When a (010) slab of Ba3SnCl2 (about 10 Å thick (on the ordered crystal's own axes), with Ca for the outermost Ba) is calculated with hybrid DFT (HSE06), the theoretical smallest direct gap is 0.450 eV.

We ran DFT (r2SCAN) on Pt3AuZn2(110) surface (P4/mmm) (6.0 Å film) and found that its mean distance to the nearest neighbour is 2.635 Å, its distance between the film's outermost nuclei is 4.229 Å and its shortest distance between two atoms is 2.545 Å.